Q: What does DFT-PBEsol give for the (10-10) surface of MnNi5 in P-62m (11.1 Å film)?
A: The density of states within about 0.2 eV of the Fermi level is 1.560 states/eV per atom, the spin polarisation near the Fermi level is -46.64 % and the largest spin moment on one atom is 3.085 μB.

Q: What does HSEsol give for a (100)-oriented MgLaRhGe2 surface in I-4m2 (film 8.3 angstroms in thickness)?
A: The density of states within about 0.2 eV of the Fermi level is 0.419 states/eV per atom.

Q: What does DFT-r2SCAN give for the (10-10) surface of LuAuIn in P-62m (20.0 Å film)?
A: The density of states within about 0.2 eV of the Fermi level is 0.389 states/eV per atom.

Q: What does DFT-HSE06 give for a (11-20) film of Ba2AgSi (about 9 Å thick (on the ordered crystal's own axes)) (remark: doubtful: a missing or small moment may come from starting with too little spin, or none)?
A: The density of states within about 0.2 eV of the Fermi level is 0.495 states/eV per atom.